Simulation summary

According to Boltzmann equation in the hybrid HSE06, with Ca's mass set to 87.6, Ca$_{2}$Hf$_{7}$O$_{16}$ in R$\bar{3}$, rhombohedral (temperature: 300, grain: 20, mass of: Ca, mass: 87.6) has a mean lattice thermal conductivity at 300 K by the Boltzmann equation in HSE06, with one element's mass changed of 4.28 W/(m K), a lattice thermal conductivity in its best direction at 300 K by the Boltzmann equation in HSE06, with one element's mass changed of 4.35 W/(m K), a lattice thermal conductivity in its worst direction at 300 K by the Boltzmann equation in HSE06, with one element's mass changed of 4.13 W/(m K), a ratio of the best direction's lattice thermal conductivity to the worst's at 300 K by the Boltzmann equation in HSE06, with one element's mass changed of 1.05, a mean lattice thermal conductivity with one isotope of each element at 300 K by the Boltzmann equation in HSE06, with one element's mass changed of 4.29 W/(m K) and a mean width of the phonons, as a share of their frequency, at 300 K by the Boltzmann equation in HSE06, with one element's mass changed of 2.98 %. According to r²SCAN, YIn in Cmcm has a formation energy of -0.62 eV/atom. Experiment gives HfO2 (P21/c) a linear thermal expansion coefficient of 5.85 10⁻⁶/K (monoclinic, 298 to 1273 K) and a linear thermal expansion coefficient of 5.85 10⁻⁶/K (monoclinic, baddeleyite type). According to r2SCAN, quasi-harmonic to first order, monoclinic HfO$_{2}$ in P2$_{1}$/c, monoclinic has a mean linear thermal expansion at 300 K by r2SCAN of 5.7 10⁻⁶/K, a mean linear thermal expansion from 300 to 1000 K by r2SCAN of 6.9 10⁻⁶/K, a mean Grüneisen parameter at 300 K by r2SCAN of 1.27, a thermal pressure coefficient at 300 K by r2SCAN of 3.43 MPa/K, a thermal expansion along a at 300 K by r2SCAN of 5.5 10⁻⁶/K and a thermal expansion along b at 300 K by r2SCAN of 1.9 10⁻⁶/K. According to r²SCAN, Ni4CuAl3 in Cmmm has a calculated band gap of 0.00 eV. At the r²SCAN level, a (110)-oriented Pb$_{2}$In$_{3}$Cl$_{7}$ surface in Cmc2$_{1}$, orthorhombic (remark: perhaps lowered by a distortion) shows a surface energy of 0.09 J/m2. At the r²SCAN level, Li$_{2}$S$_{2}$ in P4$_{2}$/mnm, tetragonal shows a shear modulus of 17 GPa and a Young's modulus of 42 GPa. According to r²SCAN, Hg$_{3}$BeTe$_{4}$ in I$\bar{4}$2m, tetragonal (carriers: holes, per-atom: 0.05) has a superconducting temperature with 0.05 holes per atom in r2SCAN of 0.0 K, a superconducting temperature by anisotropic theory with 0.05 holes per atom in r2SCAN of 0.0 K, an electron-phonon coupling λ with 0.05 holes per atom in r2SCAN of 0.207 and a logarithmic mean energy of the phonons that couple with 0.05 holes per atom in r2SCAN of 7.8 meV. At the r²SCAN level, pyrochlore Y$_{2}$V$_{2}$O$_{7}$ shows a net magnetic moment of 0.18 μB/atom.